First-principles data

According to r²SCAN, a nearest-neighbor O_i–v_Al pair in rhombohedral MoAl5 in R-3c, no. 167 (vacancy on the 18e Al site) (remark: not checked against measurements) has a formation energy relative to that of O's most stable site (extreme Al-rich limit, where a native defect costs no energy) of 0.82 eV, a formation energy relative to that of O's most stable site (extreme Mo-rich limit, where a native defect costs no energy) of 0.27 eV and a formation energy relative to that of O's most stable site (chemical potentials midway between their two extremes) of 0.55 eV. At the GGA-PBEsol level, a nearest-neighbor O_i–v_W pair in hexagonal WAl5 in P6_322, no. 182 (remark: not checked against measurements) shows a formation energy relative to that of O's most stable site (extreme Al-rich limit, where a native defect costs no energy) of 0.75 eV, a formation energy relative to that of O's most stable site (extreme W-rich limit, where a native defect costs no energy) of 3.21 eV and a formation energy relative to that of O's most stable site (chemical potentials midway between their two extremes) of 1.98 eV. At the RPBE level, an O_i center in trigonal Al3Pd2 in P-3m1, no. 164 (having pushed one Pd off its site) (remark: not checked against measurements; a lower pair with a displaced host atom isn't counted) shows a formation energy relative to that of O's most stable site (extreme Pd-rich limit, where a native defect costs no energy) of 0.00 eV, a formation energy relative to that of O's most stable site (extreme Al-rich limit, where a native defect costs no energy) of 0.49 eV and a formation energy relative to that of O's most stable site (chemical potentials midway between their two extremes) of 0.05 eV. According to RPBE, a nearest-neighbor O_i–v_Al pair in tetragonal Al2Cu in I4/mcm, no. 140 (remark: not checked against measurements) has a formation energy relative to that of O's most stable site (extreme Cu-rich limit, where a native defect costs no energy) of 0.67 eV, a formation energy relative to that of O's most stable site (extreme Al-rich limit, where a native defect costs no energy) of 1.05 eV and a formation energy relative to that of O's most stable site (chemical potentials midway between their two extremes) of 0.86 eV.